HSE06 gives K_Hf in monoclinic HfO2 a Δr(K) from the lattice site, q = +1 of 0.32 angstrom.

DD-RSH-CAM predicts that K_Ga in zinc indium gallium oxide (ZnInGaO4) (R3m, no. 160) has a Δr(K) from the lattice site, q = 0 of 0.03 angstrom.